DFT results

wurtzite cadmium telluride (space group P6₃mc, No. 186), (101̄0) surface, 12.1 Å thick layer; WC (remark: doubtful: it includes the strain energy of another functional's geometry); surface energy 0.23 J/m²